Simulation summary

r2SCAN, Reuss's bound at 300 K run on zircon-type ScAsO4 finished: BR (300 K, r2SCAN) = 150.7 GPa
r2SCAN, Reuss's bound at 300 K run on Mg2Cu3Zn (space group P63/mmc) finished: BR (300 K, r2SCAN) = 91.3 GPa